Calculated properties

## ruthenium (P63/mmc), Al_Ru + O_i defect complex, 96-site supercell, 1.72 Å apart, sharing no host neighbours, O beside 3 Ru
r2SCAN results
remark: not checked against measurements
binding energy Eb (positive values indicate an attractive interaction): 1.227 eV

## lead-doped GaSb (F-43m) with a dopant concentration of 5.5×10²⁰ atoms/cm³ (3.12% of the gallium replaced), periodic array of neutral dopants, at the undoped r2SCAN+rVV10 lattice, no spin-orbit coupling
LAK on r²SCAN geometries results
remark: not checked against measurements; its carriers are neither clearly free nor bound
energy separation of the L valley from the lowest conduction band minimum in the undoped crystal: 0.126 eV
L-valley energy shift with respect to the CB edge due to doping: -0.012 eV
undoped-host conduction valley offset from the CBM at 0.81 along Γ→X: 0.455 eV
Δ(E_valley − Ec), doped minus undoped, for the CB valley at 0.81 of Γ→X: 0.015 eV

## amorphous In-Zn oxide (In:Zn = 1:2), O atom (of a hydroxyl; neighbours Zn at 2.02 Å (which has 4 O), In at 2.15 Å (6 O), In at 2.26 Å (6 O); H at 1.003 Å; 1.0 Å from the defect) at interstitial H (charge +1; as a hydroxyl; nearest metals Zn at 2.2 Å, Zn at 2.5 Å, In at 2.6 Å, In at 2.6 Å and In at 2.8 Å), 1 eV broadening, energy scale calibrated to ZnO's measured peak
r²SCAN with half a core hole results
remark: such values missed their lab check; a learned potential made the glass
oxygen K-edge photoabsorption onset (defined by σ reaching 0.25 Mb): 533.39 eV
O K-edge absorption centroid position in the 528–548 eV window: 540.33 eV
O K-edge XAS peak position (1st of 2 peaks): 534.8 eV
energy of the 2nd of 2 maxima in the oxygen K-edge X-ray absorption spectrum: 541.2 eV

## adsorbate-free Si(111) (2×2) surface with adatoms and rest atoms, S atom (in SH; bonded to H, and to Si of the surface) of reacted H2S (split into SH (on Si) and H (on Si)), coverage 0.65 per nm²
r²SCAN+rVV10 results
remark: the real surface's full reconstruction is left out; other products may be lower
bond distance R(S–H): 1.35 Å
S(adsorbate)-Si(surface) bond distance: 2.15 Å
z coordinate relative to the highest non-hydrogen atom of the slab without adsorbate: 2.4 Å

## Mo(110)/w-Al0.67Sc0.33N(0001)/Mo(110) capacitor in short circuit, 8 cation planes thick, ordered alloy with zigzag chains of the rarer cation, bcc Mo strained to fit the film, single domain, with 1/3 O added for each outermost cation at its top interface, polarized toward the top interface, planes counted from the interface that the polarization points away from
r²SCAN+rVV10 results
remark: not checked against measurements; an interface reacted
layer-projected DOS at the Fermi energy, cation layer 1: 0.046 per eV per cation
layer-projected DOS at the Fermi energy, cation layer 2: 0.0048 per eV per cation
layer-projected DOS at the Fermi energy, cation layer 3: 0.00064 per eV per cation
layer-projected DOS at the Fermi energy, cation layer 4: 8.4e-05 per eV per cation
layer-projected DOS at the Fermi energy, cation layer 5: 7.9e-05 per eV per cation
layer-projected DOS at the Fermi energy, cation layer 6: 0.00061 per eV per cation

## Al(CH3)2F on aluminum-terminated D0₂₃-structured ZrAl3(110)
RPBE//rev-vdW-DF2 results
remark: the same calculation in rev-vdW-DF2 missed its lab check; some starts fell apart, so it may be short-lived
surface binding energy of the adsorbate, Eb (negative if bound): -0.78 eV
formation energy relative to Al(s), CH4(g), HF(g) and H2(g): -0.74 eV

## amorphous Ga-Zn oxide (Ga:Zn = 5:1), Zn atom (neighbours O at 1.96, 1.96, 2.07 and 2.08 Å; nearest metal Ga at 2.92 Å; 3.93 Å from the defect) at an O vacancy (charge +2; the missing O was bonded to 3 Ga; nearest metals Ga at 1.5 Å, Ga at 2.0 Å, Ga at 2.8 Å, Ga at 3.0 Å and Ga at 3.4 Å)
r2SCAN results
remark: such values missed their lab check; a learned potential made the glass
QCC C_Q for Zn-67: 17.7 MHz
EFG tensor asymmetry: 0.27

## SiCl4 on Si-terminated Mo3Si(110) with 8.9 C atoms per nm² preadsorbed, 1.35 nm² cell
rev-vdW-DF2 results
remark: the surface itself rearranges; may include a further rebuilding of the surface
maximum Cl-Si bond length within the adsorbate: 2.04 Å

## gaseous SbOCl, name: chlorooxoantimony
G0W0@ωB97X-D3(BJ)//ωB97X-D3(BJ) results
ionisation energy of occupied level 1, counted from the highest, degenerate levels grouped: 10.5 eV

## slab model of the antipolar orthorhombic Pbca HfO2 (100) surface (free-standing, 6 cation layers), indexed on a 10.0 × 5.2 × 5.0 Å cell, at -3% biaxial strain, bare
r²SCAN on r²SCAN+rVV10 geometries results
remark: not checked against measurements; it may have no barrier to the lower form; only metastable
magnitude of the vacuum-level step across the film: 0.05 eV

## hydrogen at an interstitial site near the junction of orthorhombic-phase Hf0.5Zr0.5O2(100) and amorphous Al2O3, 6.4 Å into the orthorhombic Hf0.5Zr0.5O2 from interface 1, bonded to 1 O at charge +1, bonded to 1 Hf + 2 Zr at charge -1
TASK results
remark: one site in one model; the H stays a proton, with its electrons on the stack's own atoms; the same calculation in HSE06 missed its lab check
effective U for charge state 0: -2.90 eV

## (0001)-cut slab of B4 (wurtzite, P63mc) GaN with 7 cationic layers and vacuum on both sides, 2×2 cell, with 3 × (OH⁻ added on the positive face and H⁺ added on the negative face), doped with 1 Y for Ga per 35 Å² cell, dopants in the outermost cation layer at the polarization's positive face
r²SCAN on r²SCAN+rVV10 geometries results
remark: the same calculation in r2SCAN+rVV10 missed its lab check
E_seg (vs. film center, negative = favorable): -3.609 eV per Y